Calculated properties

| Formula | Space group | Functional | Plasma frequency [eV] | Rms Fermi velocity [×10⁵ m/s] | Resistivity times mean free path [×10⁻¹⁶ Ω m²] | Lowest plasma frequency [eV] | Highest plasma frequency [eV] | Resistivity times mean free path along best axis [×10⁻¹⁶ Ω m²] |
|---|---|---|---|---|---|---|---|---|
| Y3Sc4S8 | C2/m | DFT-r2SCAN | 4.14 | 5.81 | 18.0 | 4.10 | 4.17 | 17.6 |
| CaPt$_4$Sc$_3$ | P4/mmm | DFT-r2SCAN | 5.78 | 6.90 | 10.8 | 4.88 | 6.19 | 9.72 |